Computed values

| Formula | Symmetry | Theory | Remark | Formation energy per atom [eV atom⁻¹] |
|---|---|---|---|---|
| orthorhombic Sr2CaIr | Pnma | optB88-vdW | doubtful: it includes the strain energy of another functional's geometry | -0.26 |
| trigonal Ba2TiMnSe6 | P-3m1 | PBEsol | not the ground state | -1.32 |